| crystal | theory | remark | closest Rh contact distance at the base of the step [angstrom] | Bader charge at the step's foot [e] | absolute Hirshfeld spin moment at the foot of the step [μ_B] |
|---|---|---|---|---|---|
| single W adatom at a close-packed step of Rh(100) | DFT-PBEsol | the adatom is metastable, as it's lower once it enters or rearranges the surface | 2.40 | 0.84 | 0.00 |